First-principles data

| compound | space group | functional | remark | alloy formation enthalpy from the R-3m parent compounds Mg4Rh2IrAu and Mg4Ru2IrAu [meV/atom] |
|---|---|---|---|---|
| Mg8Ru3RhIr2Au2 | Pm | mBEEF | doubtful: it includes the strain energy of another functional's geometry | -1.188 |